Computed values

Crystal; Symmetry; Case; measured; Functional; Remark; Result
Mg2Cd3SeTe4; R3m; -; -; r2SCAN; -; enthalpy of formation -0.80 eV per atom
InAl5PAs5; Cm; -; -; PET-OMat-S (machine-learned potential); -; enthalpy of formation -0.45 eV per atom
Hf6InPb; P-6m2; -; -; r2SCAN; -; θD^el 216.1 K
KZnP; -; (11-20)-oriented film, ≈10-Å-thick layer with the outermost K substituted by Rb, indices in the ordered crystal's lattice basis; -; PBEsol; -; ionization potential (IP) 3.41 eV
Nb4Ru4CN3; I4mm; -; -; PBEsol; -; cell volume per atom 11.8 Å^3/atom
SrCaPt8B2; P6/mmm; C_B center, x_C = 25%; -; r2SCAN+SOC; -; density of states within about 0.4 eV of the Fermi energy 0.469 states/eV per atom
Au16CdCu11Zn4; C2/m; -; -; PBEsol; doubtful; density of states within about 0.4 eV of the Fermi energy 0.303 states/eV per atom
Cr2CoB2; P4/mbm; V_Co^0 center, 40 atoms per supercell; -; r2SCAN; -; "density of states within about 0.4 eV of the Fermi energy 0.529 states/eV per atom; spin polarization around the Fermi energy 47.23 %; total spin magnetic moment of the cell 34.58 Bohr magnetons; largest atomic spin magnetic moment 1.752 Bohr magnetons"
Cu2Al3; P-3m1; Ta_Cu center, 1 in every 18 substituted; -; PBEsol; -; density of states within about 0.4 eV of the Fermi energy 0.284 states/eV per atom
Ca2ZrSnS6; P21/c; (010) face, 3.5 Å thick; -; PBEsol; -; ionization potential (IP) 5.40 eV
InGe6Te8; R-3; two-dimensional structure, 2 monolayers; -; HSE06; -; work function Φ 5.20 eV
La2AgSi3; P-6m2; (11-20) face, 4.2 Å thick; -; r2SCAN+SOC; -; work function Φ 3.35 eV
Hf4SiN2; Cmcm; In_Si center, 1 in every 4 substituted; -; MS-B86bl; doubtful: it includes the strain energy of another functional's geometry; substitution energy E_sub 1.75 eV
ThIrAl; P-62m; (10-10) face, 6.2 Å thick; -; HSE06; doubtful: it includes the strain energy of another functional's geometry; γ_surf 1.58 J/m2
VMoB2; Pmc21; -; -; SevenNet-0 (machine-learned potential); -; enthalpy of formation -0.70 eV per atom
magnesium metasilicate post-perovskite; Cmcm; Bi_Si center, x_Bi = 8.33%; undoped MgSiO3 (enstatite, Pbca): band gap 8.8 eV (300 K, normal-incidence specular reflectance); HSE06; -; "theoretical widest DOS gap near the Fermi level EF 2.784 eV; theoretical occupied-unoccupied gap 1.159 eV; total spin magnetic moment of the cell 1 Bohr magnetons; largest atomic spin magnetic moment 0.243 Bohr magnetons"